1. Ta2Se8I in I422: DFT-PBE atomic volume 28 Å³/atom